Lu2WO6 (P321, #150) by DFT (r2SCAN) → E_f -3.25 eV per atom
Ga23ReB8N32 (P1) by hybrid DFT (HSE06) → average volume per atom 10.4 Å³/atom
(2-11) Ca8Mn15CoP16 surface (P1, #1) by DFT (r2SCAN) (remark: may be polar) → surface energy 1.19 J/m2
LiCaAlN2 (P-1) by DFT (r2SCAN) → average volume per atom 11.4 Å³/atom
CuMgZnTe3 (C2/m, #12) by r2SCAN+rVV10 → average volume per atom 27.6 Å³/atom
Mg5Zn7O12 (Pm, #6) by r2SCAN+rVV10, averaged at 300 K → direction-averaged hole mass 3.95 m_e
TaIrPd4Pb2 (I4/mmm, #139) by DFT (r2SCAN) → net magnetization 0.00 μB/atom
(011) Ac3BC2N surface (P2/m, #10) by DFT (r2SCAN) → WF 2.76 eV